Computed values

1. CdI2 [P-3m1, trigonal]: r²SCAN+rVV10 shifted to the HSE06 gap onset of direct absorption at 1 per μm 3.65 eV, computed onset above band gap 0.46 eV, onset of direct absorption at 10 per μm 3.97 eV, direct absorption at 589 nm 0.00 per μm, efficiency of an ideal solar cell 0.5 μm thick by direct absorption 0.7 %
2. KSrCeCl6 [P-31c, trigonal]: r²SCAN+U shifted to the HSE06 gap onset of direct absorption at 1 per μm 6.35 eV, computed onset above band gap 1.48 eV, onset of direct absorption at 10 per μm 7.96 eV, direct absorption at 589 nm 0.00 per μm, efficiency of an ideal solar cell 0.5 μm thick by direct absorption 0.0 %
3. CaC2-III: r²SCAN shifted to the HSE06 gap onset of direct absorption at 1 per μm 4.22 eV, computed onset above band gap 0.63 eV, onset of direct absorption at 10 per μm 4.76 eV, direct absorption at 589 nm 0.00 per μm, efficiency of an ideal solar cell 0.5 μm thick by direct absorption 0.0 %
4. Sr2AgAuO4 [C2/m, monoclinic]: r²SCAN shifted to the HSE06 gap onset of direct absorption at 1 per μm 2.93 eV, computed onset above band gap 0.35 eV, onset of direct absorption at 10 per μm 2.99 eV, direct absorption at 589 nm 0.00 per μm, efficiency of an ideal solar cell 0.5 μm thick by direct absorption 4.8 %
5. YTiSbO6 [P-31c, trigonal]: r²SCAN shifted to the HSE06 gap onset of direct absorption at 1 per μm 4.93 eV, computed onset above band gap 0.18 eV, onset of direct absorption at 10 per μm 5.07 eV, direct absorption at 589 nm 0.00 per μm, efficiency of an ideal solar cell 0.5 μm thick by direct absorption 0.0 %
6. Al4SnS7 [Pc, monoclinic]: r²SCAN shifted to the HSE06 gap onset of direct absorption at 1 per μm 3.95 eV, computed onset above band gap 0.27 eV, onset of direct absorption at 10 per μm 4.03 eV, direct absorption at 589 nm 0.00 per μm, efficiency of an ideal solar cell 0.5 μm thick by direct absorption 0.1 %
7. RbLi2Be2H7 [Pnma, orthorhombic]: r²SCAN shifted to the HSE06 gap onset of direct absorption at 1 per μm 5.85 eV, computed onset above band gap 0.48 eV, onset of direct absorption at 10 per μm 6.40 eV, direct absorption at 589 nm 0.00 per μm, efficiency of an ideal solar cell 0.5 μm thick by direct absorption 0.0 %
8. Pb2PdF6 [Cmce, orthorhombic]: r²SCAN shifted to the HSE06 gap onset of direct absorption at 1 per μm 4.04 eV, computed onset above band gap 0.47 eV, onset of direct absorption at 10 per μm 4.19 eV, direct absorption at 589 nm 0.00 per μm, efficiency of an ideal solar cell 0.5 μm thick by direct absorption 0.1 %
9. K3UBr6 [P21/c]: r²SCAN+U shifted to the HSE06 gap onset of direct absorption at 1 per μm 3.16 eV, computed onset above band gap 0.06 eV, onset of direct absorption at 10 per μm 3.29 eV, direct absorption at 589 nm 0.00 per μm, efficiency of an ideal solar cell 0.5 μm thick by direct absorption 2.0 %
10. NaLa2PaSe6 [R3, rhombohedral]: r²SCAN+rVV10 shifted to the HSE06 gap onset of direct absorption at 1 per μm 2.92 eV, computed onset above band gap 0.05 eV, onset of direct absorption at 10 per μm 3.16 eV, direct absorption at 589 nm 0.00 per μm, efficiency of an ideal solar cell 0.5 μm thick by direct absorption 5.0 %
11. C18H36B20Cu2 [P-1, triclinic]: r²SCAN+rVV10 shifted to the HSE06 gap onset of direct absorption at 1 per μm 4.40 eV, computed onset above band gap 0.08 eV, onset of direct absorption at 10 per μm 4.44 eV, direct absorption at 589 nm 0.00 per μm, efficiency of an ideal solar cell 0.5 μm thick by direct absorption 0.0 %
12. Ba3(BO3)(PO4) [P63mc, hexagonal]: r²SCAN shifted to the HSE06 gap onset of direct absorption at 1 per μm 5.80 eV, computed onset above band gap 0.80 eV, onset of direct absorption at 10 per μm 7.35 eV, direct absorption at 589 nm 0.00 per μm, efficiency of an ideal solar cell 0.5 μm thick by direct absorption 0.0 %
13. K2Tl2HgBr6 [C2/m, monoclinic]: r²SCAN+rVV10 shifted to the HSE06 gap onset of direct absorption at 1 per μm 2.92 eV, computed onset above band gap 0.13 eV, onset of direct absorption at 10 per μm 3.26 eV, direct absorption at 589 nm 0.00 per μm, efficiency of an ideal solar cell 0.5 μm thick by direct absorption 5.4 %
14. In(IO3)3 [P63]: r²SCAN shifted to the HSE06 gap onset of direct absorption at 1 per μm 5.06 eV, computed onset above band gap 0.03 eV, onset of direct absorption at 10 per μm 5.19 eV, direct absorption at 589 nm 0.00 per μm, efficiency of an ideal solar cell 0.5 μm thick by direct absorption 0.0 %
15. NaFe(SO4)F [C2/c, monoclinic]: r²SCAN+U shifted to the HSE06 gap onset of direct absorption at 1 per μm 5.86 eV, computed onset above band gap 1.42 eV, onset of direct absorption at 10 per μm 6.97 eV, direct absorption at 589 nm 0.00 per μm, efficiency of an ideal solar cell 0.5 μm thick by direct absorption 0.0 %
16. Rb3Cd2SnF9 [P-3m1, trigonal]: r²SCAN shifted to the HSE06 gap onset of direct absorption at 1 per μm 4.26 eV, computed onset above band gap 0.92 eV, onset of direct absorption at 10 per μm 4.30 eV, direct absorption at 589 nm 0.00 per μm, efficiency of an ideal solar cell 0.5 μm thick by direct absorption 0.0 %